Q: What does GGA-PBE give for GeSi5C6 (P3m1) (at 4 GPa)?
A: The a-axis lattice constant is 3.102 Å, the c-axis length is 15.23 Å, the mass per unit volume is 3.732 g/cm³, the average nearest-neighbour interatomic distance is 1.891 Å, the min. Ge–1NN distance is 1.926 Å and the longest Ge bond length in the first coordination shell is 1.989 Å.

Q: What does GGA-PBEsol give for cubic Cs3Bi (Fm-3m, no. 225)?
A: The GH is 5.04 GPa, the isotropic Young's modulus in the Voigt–Reuss–Hill (VRH) scheme is 13.02 GPa, the elastic modulus C11 is 12.62 GPa, the elastic modulus C12 is 9.34 GPa and the elastic modulus C44 is 10.21 GPa.

Task: estimate the HSE result for tetragonal Bi2FeAlO6 (P4/mmm, no. 123) (remark: doubtful).
Answer: highest spin magnetic moment among all atomic sites 0.855 Bohr magnetons

Q: What does GGA-PBEsol give for GaY3N4 (P-43m)?
A: The atomic volume is 16.1 Å³/atom.